{"formula": "Ti15RuS32", "sg": "R-3m", "xc": "r2SCANh", "remark": "the magnetic order is undecided", "maximum local magnetic moment [μB]": 0.70, "μ0M [T]": 0.02}